Relaxed structures from a DFT study of an O vacancy near the interface of SiO2 on Si(001) (model 3)

They can include metastable forms and reference structures, such as a clean host or a free molecule. Learned potentials proposed many of the starting structures, and made any amorphous part.

A reaction's end (H7O68Si133, charge +1), relaxed in r2SCAN:
208
Lattice="10.8886 0 0 0 10.8886 0 0.5359 0.1607 30.0152" pbc="T T T"
O 2.803 8.178 0.098
O 8.297 2.688 0.208
Si 4.441 4.101 0.579
Si 1.648 7.088 0.57
Si 3.93 9.293 0.587
Si 1.297 1.283 0.691
Si 7.238 1.531 0.737
Si 9.133 9.095 0.748
Si 9.406 3.765 0.797
Si 7.453 7.363 0.757
Si 2.836 5.399 1.797
Si 2.836 0.021 1.94
Si 5.572 8.199 1.923
Si 5.68 2.756 2.029
Si 8.321 5.505 1.963
Si 0.096 8.195 1.952
Si 10.922 2.612 2.135
Si 8.29 10.837 2.092
Si 4.218 6.751 3.243
Si 4.226 1.377 3.309
Si 1.495 4.077 3.284
Si 1.462 9.559 3.329
Si 6.981 4.148 3.389
Si 9.717 6.781 3.367
Si 6.833 9.554 3.402
Si 9.629 1.268 3.502
Si 2.854 8.145 4.626
Si 2.854 2.731 4.675
Si 0.174 5.423 4.72
Si 5.555 5.459 4.711
Si 8.28 8.159 4.684
Si 5.53 0.036 4.758
Si 8.294 2.732 4.757
Si 0.147 10.844 4.799
Si 1.504 1.37 6.085
Si 6.916 1.386 6.11
Si 4.207 4.087 6.07
Si 9.688 4.072 6.094
Si 1.523 6.808 6.062
Si 6.929 6.813 6.078
Si 4.174 9.511 6.061
Si 9.633 9.492 6.104
Si 8.302 5.437 7.43
Si 2.865 5.452 7.45
Si 0.133 8.141 7.436
Si 5.561 8.179 7.439
Si 2.838 10.88 7.442
Si 0.142 2.711 7.467
Si 5.563 2.745 7.458
Si 8.289 10.894 7.455
Si 4.2 1.369 8.791
Si 9.654 1.357 8.838
Si 1.508 4.077 8.814
Si 6.946 4.092 8.82
Si 4.222 6.815 8.832
Si 9.67 6.782 8.8
Si 1.473 9.521 8.809
Si 6.913 9.544 8.815
Si 8.29 8.15 10.131
Si 2.873 2.724 10.182
Si 8.291 2.729 10.207
Si 11.03 5.422 10.168
Si 5.599 5.452 10.192
Si 2.844 8.183 10.189
Si 5.547 10.928 10.166
Si 11.018 10.874 10.194
Si 1.519 1.353 11.538
Si 1.504 6.77 11.536
Si 9.622 9.492 11.513
Si 4.194 9.587 11.544
Si 6.877 1.393 11.564
Si 4.248 4.082 11.559
Si 9.68 4.089 11.564
Si 6.965 6.817 11.554
Si 5.588 8.229 12.846
Si 8.21 10.837 12.836
Si 11.063 2.71 12.887
Si 2.915 5.451 12.916
Si 8.328 5.457 12.944
Si 10.962 8.086 12.854
Si 5.564 2.765 13.015
Si 2.856 10.926 12.975
Si 9.595 1.311 14.09
Si 4.292 6.895 14.236
Si 1.435 9.433 14.153
Si 1.572 4.056 14.259
Si 6.885 9.532 14.309
Si 4.207 1.404 14.428
Si 6.974 4.159 14.367
Si 9.666 6.796 14.365
Si 10.888 10.755 15.406
Si 8.377 2.674 15.559
Si 11.108 5.391 15.624
Si 2.82 8.174 15.552
Si 5.782 5.76 15.688
Si 8.273 8.204 15.696
Si 3.058 2.98 15.799
Si 5.58 10.902 15.756
O 1.072 0.904 16.096
Si 10.103 3.653 16.816
Si 4.234 4.638 16.907
Si 1.802 6.56 16.921
Si 7.276 1.175 16.99
Si 3.999 9.601 16.964
Si 9.414 9.781 16.951
Si 0.823 2.013 17.246
O 2.337 2.61 17.293
Si 6.93 7.13 17.32
O 3.03 5.619 17.477
O 8.36 10.929 17.5
H 3.085 10.522 17.7
O 5.05 4.041 18.192
H 9.687 4.032 18.181
O 1.085 7.216 18.24
O 6.809 2.044 18.307
O 10.003 9.026 18.302
O 11.201 1.168 18.546
Si 5.381 8.494 18.463
Si 6.335 3.45 18.955
Si 10.643 7.703 18.989
O 7.572 4.509 19.073
O 9.579 6.476 19.081
Si 7.997 6.078 19.25
O 5.989 9.796 19.301
O 4.864 7.472 19.677
Si 10.942 1.225 20.123
O 9.368 1.061 20.528
O 5.836 3.179 20.459
O 11.104 8.164 20.491
O 0.638 2.618 20.648
O 4.78 0.805 20.842
Si 5.693 10.374 20.781
O 0.794 10.816 20.795
O 7.76 6.415 20.876
O 3.239 2.88 21.072
Si 4.738 2.355 21.292
O 1.623 4.957 21.31
Si 4.614 7.676 21.267
Si 11.086 9.47 21.422
O 7.128 10.705 21.438
Si 1.762 3.337 21.549
O 3.077 7.266 21.593
O 4.906 9.229 21.628
Si 8.642 0.22 21.703
O 9.509 9.707 21.885
O 5.597 6.79 22.225
Si 2.313 6.028 22.293
Si 7.093 6.171 22.344
O 7.047 4.593 22.748
O 5.218 2.566 22.83
O 0.932 9.142 22.834
O 8.713 1.029 23.084
O 1.413 2.888 23.058
O 3.421 5.189 23.111
H 9.481 8.579 23.069
O 1.204 6.585 23.364
Si 6.207 3.534 23.669
O 9.762 7.859 23.731
H 1.91 3.235 23.807
Si 0.611 7.971 23.885
Si 8.297 7.083 24.395
Si 8.046 1.221 24.543
O 7.186 2.591 24.538
O 5.334 4.441 24.686
Si 3.87 5.109 24.653
O 7.116 10.802 24.867
O 2.73 4.166 25.312
O 8.847 5.87 25.319
O 3.923 6.598 25.263
O 7.763 8.303 25.333
O 0.948 8.345 25.389
H 2.489 10.343 25.492
O 9.279 1.383 25.568
O 5.305 8.845 25.728
Si 6.777 9.534 25.835
O 0.735 2.662 26.163
Si 1.893 9.313 26.349
Si 4.406 7.655 26.399
Si 10.12 2.247 26.649
Si 2.022 3.527 26.625
Si 8.973 5.239 26.85
O 9.315 3.651 26.864
O 3.065 8.367 26.975
O 3.121 2.576 27.322
O 6.935 10.111 27.347
O 5.301 4.101 27.358
O 5.254 6.797 27.487
O 0.957 9.998 27.458
O 1.617 4.758 27.578
O 7.547 5.482 27.562
O 10.186 6.043 27.581
O 5.389 1.39 27.684
O 10.293 1.251 27.918
Si 4.589 2.768 27.978
Si 5.99 5.433 28.005
Si 6.167 0.171 28.444
Si 0.543 5.529 28.513
Si 10.969 10.801 28.568
O 9.883 9.771 29.187
O 5.11 10.126 29.239
O 1.339 6.724 29.253
H 7.719 7.275 29.334
O 7.225 0.872 29.436
O 10.817 4.458 29.538
O 4.461 3.077 29.56
O 5.828 5.311 29.617
H 2.369 2.408 29.74
O 1.003 0.336 29.813

A reaction's end (H7O68Si133, charge +1), relaxed in r2SCAN:
208
Lattice="10.8886 0 0 0 10.8886 0 0.5359 0.1607 30.0152" pbc="T T T"
O 2.792 8.163 0.088
O 8.294 2.676 0.202
Si 4.389 4.079 0.597
Si 1.628 7.079 0.552
Si 3.923 9.278 0.569
Si 1.28 1.266 0.689
Si 7.23 1.522 0.725
Si 9.121 9.079 0.74
Si 9.404 3.757 0.781
Si 7.44 7.352 0.758
Si 2.801 5.39 1.805
Si 0.084 8.185 1.944
Si 5.559 8.188 1.919
Si 2.833 10.897 1.928
Si 5.668 2.742 2.021
Si 8.315 5.493 1.954
Si 10.919 2.61 2.131
Si 8.28 10.827 2.081
Si 4.205 6.739 3.238
Si 4.221 1.362 3.305
Si 1.478 4.069 3.295
Si 1.457 9.547 3.32
Si 6.973 4.135 3.379
Si 9.711 6.769 3.361
Si 6.825 9.545 3.395
Si 9.623 1.258 3.49
Si 2.848 8.136 4.623
Si 2.85 2.721 4.672
Si 8.289 2.721 4.749
Si 0.162 5.417 4.726
Si 5.55 5.449 4.704
Si 8.275 8.15 4.678
Si 5.526 0.026 4.757
Si 0.143 10.836 4.79
Si 1.501 1.359 6.081
Si 6.915 1.376 6.107
Si 4.206 4.076 6.067
Si 9.68 4.06 6.094
Si 1.52 6.8 6.062
Si 6.927 6.803 6.072
Si 4.172 9.5 6.059
Si 9.632 9.483 6.097
Si 2.866 5.444 7.448
Si 8.3 5.43 7.429
Si 0.133 8.136 7.435
Si 5.562 8.17 7.436
Si 2.839 10.872 7.44
Si 0.143 2.703 7.464
Si 5.564 2.736 7.457
Si 8.291 10.885 7.451
Si 9.658 1.348 8.837
Si 4.202 1.359 8.791
Si 1.511 4.068 8.813
Si 6.948 4.083 8.821
Si 4.226 6.805 8.831
Si 9.672 6.774 8.799
Si 1.476 9.513 8.809
Si 6.917 9.535 8.813
Si 8.296 8.143 10.133
Si 2.878 2.717 10.183
Si 8.299 2.723 10.206
Si 5.604 5.446 10.193
Si 11.035 5.416 10.168
Si 2.85 8.176 10.187
Si 5.553 10.919 10.166
Si 11.024 10.868 10.195
Si 1.526 1.346 11.542
Si 1.514 6.762 11.535
Si 9.631 9.485 11.514
Si 4.202 9.577 11.546
Si 6.885 1.387 11.563
Si 4.255 4.075 11.56
Si 9.689 4.081 11.566
Si 6.973 6.809 11.557
Si 8.222 10.835 12.836
Si 11.074 2.707 12.893
Si 2.925 5.445 12.919
Si 8.34 5.452 12.948
Si 10.977 8.081 12.853
Si 5.596 8.219 12.852
Si 5.577 2.762 13.015
Si 2.867 10.919 12.978
Si 9.607 1.307 14.094
Si 4.303 6.883 14.246
Si 1.448 9.426 14.158
Si 1.587 4.053 14.267
Si 6.897 9.529 14.305
Si 4.221 1.401 14.427
Si 6.988 4.152 14.372
Si 9.687 6.789 14.364
Si 10.906 10.757 15.408
Si 8.394 2.673 15.569
Si 11.127 5.389 15.636
Si 2.832 8.165 15.561
Si 5.795 5.748 15.702
Si 8.3 8.208 15.682
Si 3.076 2.974 15.806
Si 5.595 10.901 15.753
O 1.092 0.904 16.099
Si 10.127 3.645 16.825
Si 4.248 4.629 16.93
Si 1.818 6.556 16.942
Si 9.435 9.782 16.949
Si 7.291 1.168 16.993
Si 4.015 9.6 16.96
Si 0.846 2.002 17.262
O 2.36 2.603 17.3
Si 6.959 7.138 17.302
O 3.048 5.612 17.497
O 8.377 10.926 17.504
H 3.109 10.518 17.709
O 5.053 4.028 18.238
H 9.712 4.027 18.19
O 6.815 2.035 18.324
O 1.11 7.212 18.262
O 10.026 9.018 18.284
Si 5.431 8.52 18.442
O 0.347 1.16 18.561
Si 6.375 3.456 18.94
Si 10.671 7.718 19.01
O 7.601 4.514 19.067
O 9.604 6.484 19.09
Si 8.027 6.094 19.231
O 6.045 9.841 19.252
O 4.949 7.516 19.684
Si 10.951 1.276 20.139
O 9.36 1.256 20.509
O 5.932 3.225 20.514
O 11.114 8.193 20.499
O 0.7 2.68 20.593
O 4.693 0.872 20.656
Si 5.689 10.482 20.691
O 7.763 6.372 20.87
O 0.715 10.853 20.856
O 3.285 3.038 20.977
Si 4.708 2.376 21.221
O 1.641 5.053 21.313
Si 4.664 7.77 21.26
O 7.046 0.135 21.353
Si 10.936 9.493 21.442
Si 1.792 3.432 21.499
Si 8.614 0.319 21.608
H 6.682 4.095 21.62
O 3.143 7.333 21.571
O 4.951 9.335 21.579
O 9.335 9.758 21.613
Si 2.362 6.117 22.295
O 5.656 6.914 22.25
Si 7.145 6.3 22.369
O 6.879 4.506 22.536
O 5.165 2.494 22.786
O 0.703 9.185 22.883
O 1.499 2.916 22.997
O 8.757 1.011 23.057
O 3.483 5.233 23.077
O 1.336 6.687 23.395
Si 6.122 3.419 23.687
H 1.935 3.302 23.764
O 9.822 7.535 23.89
Si 0.494 7.962 23.919
Si 8.084 1.165 24.507
O 7.19 2.543 24.473
Si 8.402 7.039 24.453
Si 3.87 5.121 24.634
O 5.337 4.41 24.656
O 7.142 10.765 24.841
O 2.727 4.17 25.275
O 3.981 6.58 25.275
O 7.769 8.252 25.349
O 8.617 5.713 25.376
O 0.956 8.391 25.395
H 2.534 10.367 25.541
O 9.285 1.372 25.553
O 5.319 8.841 25.721
Si 6.805 9.499 25.823
O 0.715 2.678 26.149
Si 1.913 9.311 26.349
Si 4.431 7.656 26.407
Si 2.013 3.535 26.598
Si 10.118 2.218 26.654
O 9.274 3.583 26.923
Si 8.91 5.167 26.899
O 3.083 8.349 26.972
O 3.113 2.58 27.289
O 6.941 10.116 27.326
O 5.278 4.109 27.369
O 10.161 5.997 27.542
O 5.287 6.805 27.499
O 1.012 9.981 27.504
O 1.62 4.765 27.555
O 5.376 1.391 27.681
O 7.547 5.412 27.722
O 10.312 1.21 27.906
Si 4.569 2.766 27.977
Si 5.968 5.428 28.052
Si 6.163 0.163 28.426
Si 0.527 5.52 28.485
Si 10.976 10.764 28.577
O 1.312 6.718 29.236
O 9.874 9.734 29.174
O 5.11 10.11 29.223
H 7.698 7.271 29.337
O 7.217 0.865 29.423
O 10.814 4.447 29.519
O 4.423 3.063 29.559
H 2.331 2.359 29.696
O 5.745 5.321 29.654
O 0.948 0.309 29.865

A reaction's end (H7O68Si133, charge +1), relaxed in r2SCAN:
208
Lattice="10.8886 0 0 0 10.8886 0 0.5359 0.1607 30.0152" pbc="T T T"
O 2.801 8.185 0.127
O 8.308 2.701 0.232
Si 4.385 4.103 0.638
Si 1.644 7.099 0.597
Si 3.923 9.303 0.617
Si 1.284 1.275 0.714
Si 7.24 1.558 0.769
Si 9.422 3.769 0.824
Si 7.444 7.369 0.771
Si 9.128 9.09 0.751
Si 2.806 5.41 1.844
Si 5.567 8.204 1.94
Si 2.832 0.028 1.964
Si 8.32 5.512 1.969
Si 0.085 8.203 1.968
Si 5.668 2.766 2.053
Si 8.291 10.841 2.095
Si 0.041 2.616 2.164
Si 4.224 1.379 3.328
Si 1.482 4.082 3.32
Si 4.214 6.758 3.261
Si 1.454 9.564 3.343
Si 6.979 4.158 3.398
Si 9.712 6.785 3.378
Si 6.834 9.561 3.408
Si 9.627 1.265 3.512
Si 2.849 8.15 4.637
Si 2.853 2.735 4.691
Si 0.161 5.429 4.739
Si 5.554 5.465 4.72
Si 8.277 8.164 4.689
Si 5.53 0.037 4.767
Si 8.291 2.734 4.759
Si 0.143 10.846 4.811
Si 1.502 1.372 6.091
Si 6.915 1.389 6.112
Si 4.208 4.091 6.076
Si 9.68 4.071 6.101
Si 1.52 6.811 6.068
Si 6.928 6.819 6.081
Si 4.173 9.514 6.065
Si 9.63 9.493 6.109
Si 8.298 5.44 7.43
Si 2.864 5.455 7.449
Si 11.019 8.144 7.438
Si 5.56 8.182 7.438
Si 2.838 10.882 7.442
Si 0.141 2.713 7.467
Si 5.563 2.746 7.457
Si 8.288 10.896 7.453
Si 4.2 1.37 8.787
Si 9.655 1.357 8.832
Si 1.509 4.078 8.808
Si 6.945 4.093 8.815
Si 4.223 6.816 8.825
Si 9.669 6.782 8.796
Si 1.473 9.522 8.804
Si 6.913 9.546 8.81
Si 8.29 8.151 10.123
Si 2.873 2.725 10.174
Si 8.293 2.73 10.193
Si 11.029 5.422 10.157
Si 5.599 5.452 10.18
Si 2.844 8.183 10.175
Si 5.549 10.929 10.156
Si 11.019 10.875 10.184
Si 1.519 1.353 11.526
Si 6.881 1.395 11.547
Si 4.249 4.083 11.544
Si 9.682 4.085 11.549
Si 1.506 6.769 11.516
Si 6.967 6.813 11.538
Si 9.626 9.492 11.499
Si 4.194 9.586 11.526
Si 10.968 8.084 12.831
Si 5.586 8.224 12.82
Si 8.218 10.844 12.815
Si 11.061 2.709 12.872
Si 2.911 5.449 12.895
Si 8.33 5.452 12.925
Si 5.569 2.767 12.993
Si 2.856 10.923 12.955
Si 9.599 1.312 14.081
Si 1.437 9.431 14.132
Si 1.57 4.056 14.237
Si 4.284 6.894 14.206
Si 6.981 4.152 14.347
Si 9.677 6.787 14.334
Si 6.89 9.53 14.264
Si 4.21 1.405 14.394
Si 10.897 10.753 15.389
Si 2.82 8.173 15.53
Si 8.382 2.675 15.553
Si 11.113 5.391 15.607
Si 5.77 5.753 15.644
Si 8.289 8.209 15.637
Si 5.587 10.9 15.703
Si 3.058 2.973 15.765
O 1.091 0.882 16.09
Si 10.127 3.64 16.796
Si 4.227 4.631 16.869
Si 1.806 6.561 16.903
Si 4.007 9.617 16.915
Si 9.422 9.769 16.918
Si 7.275 1.149 16.952
Si 0.842 2 17.235
Si 6.927 7.14 17.229
O 2.355 2.603 17.264
O 3.034 5.614 17.45
O 8.36 10.909 17.466
H 3.107 10.537 17.667
O 5.03 4.008 18.15
H 9.747 4.011 18.174
O 1.102 7.214 18.227
O 6.764 1.984 18.274
O 10.007 9.004 18.257
Si 5.409 8.527 18.393
O 11.217 1.183 18.543
Si 6.326 3.412 18.886
O 7.579 4.458 18.908
O 9.585 6.449 18.988
Si 10.646 7.692 18.964
Si 8.013 6.024 19.066
O 6.024 9.814 19.246
O 4.862 7.504 19.592
Si 10.941 1.235 20.124
O 5.869 3.202 20.418
O 9.353 1.182 20.503
O 11.062 8.131 20.472
O 0.69 2.613 20.645
O 4.711 0.833 20.713
O 7.719 6.298 20.711
Si 5.683 10.435 20.702
O 0.722 10.785 20.775
O 3.277 2.972 21.033
Si 4.745 2.368 21.223
Si 4.587 7.73 21.168
O 1.618 4.978 21.373
Si 10.953 9.446 21.405
O 7.061 10.904 21.378
O 3.083 7.278 21.519
Si 8.619 0.266 21.628
Si 1.79 3.354 21.551
O 4.926 9.262 21.554
O 9.372 9.719 21.673
Si 6.951 6.009 22.064
O 5.576 6.795 22.107
Si 2.357 6.065 22.309
O 7.01 4.561 22.717
O 5.242 2.51 22.769
O 0.799 9.16 22.816
O 8.756 0.99 23.061
O 1.495 2.85 23.054
O 3.504 5.234 23.099
O 1.36 6.669 23.425
H 7.73 6.85 23.401
Si 6.194 3.46 23.657
H 1.942 3.245 23.809
Si 0.639 8.015 23.932
O 9.946 7.647 24.059
Si 8.103 1.19 24.514
O 7.219 2.553 24.494
O 5.324 4.343 24.686
Si 3.9 5.103 24.654
Si 8.614 7.186 24.762
O 7.176 10.78 24.885
O 2.716 4.199 25.295
O 4.033 6.566 25.307
O 1.165 8.499 25.36
O 8.693 5.768 25.493
O 9.318 1.382 25.554
O 7.92 8.352 25.598
O 5.419 8.81 25.707
H 2.688 10.496 25.694
Si 6.841 9.566 25.909
O 0.733 2.687 26.165
Si 4.507 7.649 26.418
Si 2.049 9.385 26.407
Si 2.02 3.557 26.615
Si 10.146 2.207 26.668
O 9.309 3.573 26.976
Si 8.946 5.147 27.007
O 3.196 8.388 27.01
O 3.113 2.603 27.314
O 5.273 4.143 27.411
O 6.921 10.175 27.401
O 5.365 6.826 27.524
O 1.073 9.968 27.55
O 1.628 4.782 27.58
O 10.175 6.006 27.64
O 5.366 1.432 27.728
O 7.572 5.373 27.8
O 10.346 1.188 27.909
Si 4.558 2.804 28.013
Si 5.988 5.437 28.103
Si 6.142 0.219 28.493
Si 0.565 5.523 28.547
Si 11.009 10.755 28.599
O 9.899 9.723 29.179
O 1.349 6.729 29.276
H 7.695 7.296 29.35
O 5.092 10.162 29.278
O 7.21 0.913 29.472
O 4.401 3.102 29.594
O 10.867 4.441 29.577
H 2.325 2.359 29.708
O 5.746 5.347 29.702
O 0.949 0.308 29.904

A reaction's end (H7O68Si133, charge +1), relaxed in r2SCAN:
208
Lattice="10.8886 0 0 0 10.8886 0 0.5359 0.1607 30.0152" pbc="T T T"
O 2.791 8.17 0.091
O 8.292 2.683 0.209
Si 4.391 4.08 0.616
Si 1.629 7.084 0.556
Si 3.921 9.287 0.572
Si 1.28 1.266 0.695
Si 7.231 1.527 0.734
Si 9.119 9.08 0.743
Si 9.404 3.762 0.786
Si 7.44 7.355 0.76
Si 2.803 5.397 1.811
Si 2.833 0.012 1.935
Si 0.083 8.188 1.947
Si 5.56 8.195 1.918
Si 5.666 2.739 2.033
Si 8.314 5.497 1.956
Si 10.923 2.618 2.132
Si 8.284 10.83 2.084
Si 4.207 6.747 3.24
Si 4.22 1.362 3.313
Si 1.48 4.075 3.299
Si 1.455 9.55 3.322
Si 6.973 4.139 3.382
Si 9.71 6.771 3.363
Si 6.826 9.549 3.395
Si 9.627 1.263 3.49
Si 2.848 8.14 4.624
Si 2.85 2.724 4.675
Si 8.291 2.724 4.748
Si 0.162 5.42 4.728
Si 5.55 5.453 4.704
Si 8.274 8.153 4.678
Si 5.527 0.026 4.76
Si 0.143 10.839 4.791
Si 1.501 1.362 6.081
Si 6.916 1.379 6.105
Si 4.206 4.08 6.066
Si 9.68 4.062 6.093
Si 1.52 6.803 6.061
Si 6.927 6.806 6.072
Si 4.172 9.502 6.059
Si 9.631 9.486 6.096
Si 2.865 5.447 7.446
Si 8.299 5.431 7.427
Si 0.132 8.138 7.433
Si 5.562 8.172 7.435
Si 2.839 10.874 7.439
Si 8.291 10.887 7.449
Si 0.142 2.705 7.463
Si 5.565 2.739 7.453
Si 9.657 1.349 8.834
Si 4.204 1.362 8.786
Si 1.51 4.07 8.809
Si 6.948 4.085 8.817
Si 4.225 6.808 8.828
Si 9.671 6.776 8.796
Si 1.475 9.514 8.806
Si 6.916 9.538 8.81
Si 8.294 8.144 10.127
Si 2.879 2.719 10.177
Si 8.297 2.724 10.201
Si 5.603 5.447 10.187
Si 11.034 5.417 10.164
Si 2.849 8.178 10.183
Si 5.553 10.922 10.162
Si 11.023 10.868 10.189
Si 1.528 1.346 11.532
Si 1.511 6.764 11.531
Si 6.971 6.81 11.549
Si 9.63 9.485 11.506
Si 4.2 9.58 11.54
Si 6.884 1.388 11.558
Si 4.253 4.079 11.553
Si 9.688 4.081 11.561
Si 10.973 8.082 12.848
Si 5.593 8.22 12.843
Si 8.222 10.834 12.827
Si 11.077 2.705 12.881
Si 2.922 5.446 12.914
Si 8.336 5.452 12.939
Si 5.575 2.766 13.007
Si 2.865 10.921 12.971
Si 9.613 1.303 14.081
Si 4.298 6.887 14.237
Si 1.444 9.429 14.152
Si 1.586 4.05 14.259
Si 6.899 9.524 14.293
Si 4.217 1.407 14.416
Si 6.986 4.155 14.364
Si 9.683 6.786 14.356
Si 10.903 10.754 15.408
Si 8.401 2.671 15.545
Si 11.12 5.382 15.624
Si 2.822 8.166 15.554
Si 5.789 5.752 15.69
Si 8.298 8.203 15.677
Si 5.6 10.908 15.727
Si 3.074 2.977 15.801
O 1.084 0.904 16.101
Si 10.117 3.643 16.82
Si 4.246 4.634 16.923
Si 1.804 6.553 16.932
Si 4.01 9.62 16.928
Si 9.43 9.774 16.948
Si 7.298 1.171 16.965
Si 0.842 2.005 17.263
O 2.355 2.607 17.294
Si 6.957 7.131 17.299
O 3.039 5.617 17.486
O 8.37 10.92 17.491
H 3.114 10.534 17.694
O 5.053 4.049 18.224
H 9.679 4.034 18.176
O 6.819 2.051 18.269
O 1.079 7.188 18.255
O 10.01 9.007 18.291
Si 5.423 8.536 18.396
O 0.357 1.162 18.568
Si 6.35 3.436 18.954
Si 10.646 7.7 19.014
O 7.57 4.513 19.092
O 9.571 6.476 19.119
Si 7.99 6.084 19.251
O 6.008 9.821 19.274
O 4.877 7.501 19.611
Si 10.968 1.242 20.148
O 9.382 1.211 20.524
O 5.88 3.101 20.455
O 11.117 8.163 20.5
O 0.717 2.636 20.636
Si 5.715 10.426 20.742
O 4.673 0.765 20.822
O 0.746 10.812 20.842
O 7.692 6.437 20.877
O 3.3 2.962 21.085
Si 4.606 7.732 21.167
Si 4.753 2.318 21.285
O 1.667 4.974 21.423
Si 10.967 9.463 21.448
O 7.086 10.951 21.369
Si 8.644 0.292 21.641
Si 1.807 3.341 21.574
O 3.108 7.292 21.552
O 5.066 9.197 21.626
O 9.379 9.737 21.666
O 5.52 6.663 22.18
Si 2.343 6.097 22.343
Si 7.213 6.146 22.4
H 4.831 6.032 22.62
O 5.248 2.498 22.824
O 6.999 4.574 22.753
O 0.769 9.144 22.874
O 8.77 0.999 23.08
O 1.478 2.834 23.065
O 3.603 5.345 23.123
O 1.357 6.664 23.463
Si 6.225 3.46 23.681
H 1.913 3.204 23.84
O 9.842 7.555 23.91
Si 0.513 7.967 23.95
Si 8.091 1.167 24.53
O 7.23 2.544 24.528
Si 8.408 7.065 24.456
O 5.322 4.332 24.707
Si 3.903 5.081 24.726
O 7.14 10.765 24.848
O 2.681 4.177 25.257
O 8.623 5.739 25.383
O 4.015 6.542 25.362
O 7.786 8.27 25.369
O 0.981 8.413 25.416
O 9.3 1.333 25.582
H 2.566 10.382 25.573
O 5.33 8.829 25.735
Si 6.811 9.509 25.836
O 0.714 2.665 26.16
Si 1.935 9.329 26.377
Si 4.452 7.661 26.463
Si 1.999 3.534 26.606
Si 10.113 2.211 26.668
O 9.28 3.587 26.915
Si 8.914 5.172 26.896
O 3.097 8.357 27.001
O 3.123 2.598 27.278
O 6.933 10.129 27.338
O 5.26 4.149 27.395
O 10.164 6.001 27.544
O 1.026 10.001 27.524
O 1.619 4.769 27.557
O 5.313 6.84 27.569
O 5.382 1.417 27.695
O 7.555 5.408 27.73
O 10.319 1.225 27.937
Si 4.569 2.789 27.987
Si 5.984 5.444 28.088
Si 6.158 0.179 28.435
Si 0.525 5.526 28.49
Si 10.975 10.771 28.596
O 1.315 6.721 29.239
O 9.873 9.731 29.174
O 5.098 10.129 29.226
H 7.701 7.277 29.338
O 7.216 0.87 29.435
O 10.815 4.451 29.523
O 4.409 3.079 29.569
H 2.323 2.339 29.679
O 5.776 5.314 29.69
O 0.935 0.298 29.898
